## alpha-SnO in P4/nmm, K on Sn's site, with the pure elements as reservoirs
HSE06 hybrid DFT results
remark: an unsure finite-size correction; not checked against measurements
defect formation enthalpy with the Fermi energy at midgap: -0.98 eV
favoured charge state with the Fermi energy at the middle of the band gap: -1 e
energy of formation for net charge -1 with the electron chemical potential at the VBM: -0.81 eV